[DFT-r2SCAN] Ba2HgIn [Fm-3m]: density = 6.503 g/cm³, mean distance to the nearest neighbour = 3.658 Å, lattice constant a = 8.447 Å, mean distance from the Hg site to its 8 nearest neighbours = 3.658 Å
[DFT-HSE06] AuInGa2 [P4/mmm], on the lattice of AuInSn2: density of states within about 0.2 eV of the Fermi level = 0.385 states/eV per atom
[r2SCAN+D3(BJ)] Sc2SnSi3O11 [P1]: density = 3.210 g/cm³, mean distance to the nearest neighbour = 1.709 Å, lattice constant a = 5.279 Å, lattice constant b = 5.308 Å, lattice constant c = 9.709 Å, mean distance from the Sc site to its 5 nearest neighbours = 2.034 Å
[DFT-r2SCAN] Pd3Se5Sn [R3]: calculated band gap = 0.00 eV